PET-MAD-S 1.6 (machine-learned potential) run on CsTaF3 [P63/mmc] finished: c44 = 16.69 GPa, isotropic Poisson ratio (VRH) = 0.337
SevenNet-0 (machine-learned potential) run on Lu3IrCo2 [P-3m1] finished: c44 = 39.68 GPa, isotropic Poisson ratio (VRH) = 0.366, polycrystalline P-wave velocity = 3.659 km s⁻¹, transverse acoustic velocity vT in polycrystalline form = 1.685 km s⁻¹, Debye temperature from elastic wave velocities = 215.4 K
MACE-MPA-0 (machine-learned potential) run on Al2Ga3In2P7 [R3m, No. 160] finished: c44 = 33.73 GPa, isotropic Poisson ratio (VRH) = 0.290, estimated Vickers hardness (empirical correlation) = 5.788 GPa, polycrystalline P-wave velocity = 5.881 km s⁻¹, transverse acoustic velocity vT in polycrystalline form = 3.197 km s⁻¹, Debye temperature from elastic wave velocities = 376.4 K
PET-OMat-S (machine-learned potential) run on Be5Cd3Se4Te4 [R3m, No. 160] finished: c44 = 22.57 GPa, isotropic Poisson ratio (VRH) = 0.288, polycrystalline P-wave velocity = 3.966 km s⁻¹, transverse acoustic velocity vT in polycrystalline form = 2.165 km s⁻¹, Debye temperature from elastic wave velocities = 247.4 K
MACE-MPA-0 (machine-learned potential) run on MnSnCl6 [P312], on the lattice of MgSnCl6 finished: c44 = 14.58 GPa, isotropic Poisson ratio (VRH) = 0.279, polycrystalline P-wave velocity = 3.909 km s⁻¹, transverse acoustic velocity vT in polycrystalline form = 2.163 km s⁻¹, Debye temperature from elastic wave velocities = 247.7 K
EAM (force field) run on CuCo2 [P-3m1, No. 164] finished: c44 = 51.00 GPa, isotropic Poisson ratio (VRH) = 0.322, polycrystalline P-wave velocity = 5.124 km s⁻¹, transverse acoustic velocity vT in polycrystalline form = 2.624 km s⁻¹, Debye temperature from elastic wave velocities = 389.4 K
SevenNet-l3i5 (machine-learned potential) run on Ni3FeY4 [I4/mmm, No. 139] finished: c44 = 9.01 GPa, isotropic Poisson ratio (VRH) = 0.404, polycrystalline P-wave velocity = 3.967 km s⁻¹, transverse acoustic velocity vT in polycrystalline form = 1.594 km s⁻¹, Debye temperature from elastic wave velocities = 199.9 K
SevenNet-l3i5 (machine-learned potential) run on CuNi5P [P4/mmm, No. 123] finished: c44 = 81.40 GPa, isotropic Poisson ratio (VRH) = 0.347, polycrystalline P-wave velocity = 5.733 km s⁻¹, transverse acoustic velocity vT in polycrystalline form = 2.772 km s⁻¹, Debye temperature from elastic wave velocities = 412.2 K
MACE-MPA-0 (machine-learned potential) run on W8Cu [I4/mmm, No. 139] finished: c44 = 106.9 GPa, isotropic Poisson ratio (VRH) = 0.357, polycrystalline P-wave velocity = 4.743 km s⁻¹, transverse acoustic velocity vT in polycrystalline form = 2.239 km s⁻¹, Debye temperature from elastic wave velocities = 299.7 K
DFT-LDA run on Pb3H4Br2 [P-3m1, No. 164] finished: c44 = 12.07 GPa, isotropic Poisson ratio (VRH) = 0.316
SevenNet-0 (machine-learned potential) run on CuIn2Bi [R3m] finished: c44 = 7.66 GPa, isotropic Poisson ratio (VRH) = 0.435, polycrystalline P-wave velocity = 2.608 km s⁻¹, transverse acoustic velocity vT in polycrystalline form = 0.884 km s⁻¹, Debye temperature from elastic wave velocities = 102.1 K
PET-OMat-S (machine-learned potential) run on NiHfC2 [P4/nmm, No. 129] finished: c44 = 83.16 GPa, isotropic Poisson ratio (VRH) = 0.284, polycrystalline P-wave velocity = 5.958 km s⁻¹, transverse acoustic velocity vT in polycrystalline form = 3.271 km s⁻¹, Debye temperature from elastic wave velocities = 502.2 K
rigid-ion Morse (force field) run on Mg2Sc3AlO8 [R-3m] finished: c44 = 69.07 GPa, isotropic Poisson ratio (VRH) = 0.312, polycrystalline P-wave velocity = 8.696 km s⁻¹, transverse acoustic velocity vT in polycrystalline form = 4.543 km s⁻¹, Debye temperature from elastic wave velocities = 672.1 K
PET-OMAD-S (machine-learned potential) run on Sn5S2Te3 [R-3m, No. 166] finished: c44 = 42.93 GPa, isotropic Poisson ratio (VRH) = 0.312, polycrystalline P-wave velocity = 3.549 km s⁻¹, transverse acoustic velocity vT in polycrystalline form = 1.855 km s⁻¹, Debye temperature from elastic wave velocities = 203.9 K
MACE-MPA-0 (machine-learned potential) run on GaInAg2S4 [I-42m, No. 121] finished: c44 = 24.13 GPa, isotropic Poisson ratio (VRH) = 0.350, polycrystalline P-wave velocity = 4.138 km s⁻¹, transverse acoustic velocity vT in polycrystalline form = 1.986 km s⁻¹, Debye temperature from elastic wave velocities = 231.4 K
PET-OMat-S (machine-learned potential) run on Rh2ScYTe2 [P-4m2, No. 115] finished: c44 = 53.84 GPa, isotropic Poisson ratio (VRH) = 0.269, polycrystalline P-wave velocity = 4.731 km s⁻¹, transverse acoustic velocity vT in polycrystalline form = 2.658 km s⁻¹, Debye temperature from elastic wave velocities = 314.2 K
PET-OMat-S (machine-learned potential) run on Ga4AlLi3La2 [P-4m2, No. 115] finished: c44 = 36.40 GPa, isotropic Poisson ratio (VRH) = 0.285, polycrystalline P-wave velocity = 4.128 km s⁻¹, transverse acoustic velocity vT in polycrystalline form = 2.262 km s⁻¹, Debye temperature from elastic wave velocities = 274.7 K
SevenNet-0 (machine-learned potential) run on PbMnSr [P4/nmm, No. 129] (remark: not the ground state) finished: c44 = 15.60 GPa, isotropic Poisson ratio (VRH) = 0.284, polycrystalline P-wave velocity = 2.676 km s⁻¹, transverse acoustic velocity vT in polycrystalline form = 1.470 km s⁻¹, Debye temperature from elastic wave velocities = 158.0 K
DFT (PBEsol) run on Mg5FeY3 [P-62m, No. 189] (remark: not the ground state) finished: c44 = 39.47 GPa, isotropic Poisson ratio (VRH) = 0.330, polycrystalline P-wave velocity = 4.542 km s⁻¹, transverse acoustic velocity vT in polycrystalline form = 2.287 km s⁻¹, Debye temperature from elastic wave velocities = 264.4 K
PET-MAD-S 1.6 (machine-learned potential) run on V2Au3 [I4/mmm] finished: c44 = 57.77 GPa, isotropic Poisson ratio (VRH) = 0.342, polycrystalline P-wave velocity = 3.998 km s⁻¹, transverse acoustic velocity vT in polycrystalline form = 1.959 km s⁻¹, Debye temperature from elastic wave velocities = 261.5 K
PET-OMAD-S (machine-learned potential) run on LaLi2Si2 [P4/mmm, No. 123] finished: c44 = 37.36 GPa, isotropic Poisson ratio (VRH) = 0.232, polycrystalline P-wave velocity = 4.765 km s⁻¹, transverse acoustic velocity vT in polycrystalline form = 2.816 km s⁻¹, Debye temperature from elastic wave velocities = 345.0 K
vdW-DF3-opt2 run on RhGe2 [Fm-3m, No. 225] finished: c44 = 15.97 GPa, isotropic Poisson ratio (VRH) = 0.445, polycrystalline P-wave velocity = 4.337 km s⁻¹, transverse acoustic velocity vT in polycrystalline form = 1.367 km s⁻¹, Debye temperature from elastic wave velocities = 180.1 K
EAM (force field) run on Pt3Cu5 [P4mm] finished: c44 = 80.63 GPa, isotropic Poisson ratio (VRH) = 0.357, polycrystalline P-wave velocity = 3.860 km s⁻¹, transverse acoustic velocity vT in polycrystalline form = 1.817 km s⁻¹, Debye temperature from elastic wave velocities = 262.2 K
MACE-MPA-0 (machine-learned potential) run on Bi2ZnCdLa2O2 [P-4m2, No. 115] finished: c44 = 13.47 GPa, isotropic Poisson ratio (VRH) = 0.340